Calculated properties

r2SCAN predicts that Fe₅AgGe₂ [P4̄m2] (middle dopant–dopant configuration) has a density of states within about 0.4 eV of the Fermi level of 0.518 states/eV per atom, a spin polarisation near the Fermi level of -36.81 %, a net spin moment of the cell of 26.43 μB and a largest spin moment on one atom of 2.870 μB.

PBEsol gives a Pt_Pd center in Pd₆S [P3̄1c] (1 in every 36 substituted) a density of states within about 0.4 eV of the Fermi level of 0.661 states/eV per atom.

r2SCAN predicts that a Zn_Cu center (4-fold site) in Ba₂Cu₃O₅ [C2/m] (1 in every 15 substituted) has a density of states within about 0.4 eV of the Fermi level of 0.280 states/eV per atom.

PBEsol predicts that a neutral Sr vacancy (site 1 of 3) in Sr9CaSi6 [C2/m] (32-atom cell) has a density of states within about 0.4 eV of the Fermi level of 0.675 states/eV per atom.